First-principles data

Crystal & Space group & Case & Method & Remark & ¹⁷⁷Hf isotropic hyperfine parameter a$_{iso}$ [MHz] & Axial part (A∥ − A$_{iso}$)/2 of the ¹⁷⁷Hf hyperfine tensor [MHz] \\
\hline
polar orthorhombic HfO$_2$ & Pca2$_1$, orthorhombic & H-Ti pair (H$_\text{i}$–Ti$_\text{Hf}$), charge 0, spin 1/2, about C1 symmetry, nucleus: Hf with 7 O at 2.03 to 2.23 Å, 3.89 Å from the atom with the most spin & DD-PBE0 on HSE06 geometries & hardly checked against measurements for such a metal; the electron may be partly the host's own; the isotropic part lacks core polarization & 4.14 & 0.31 \\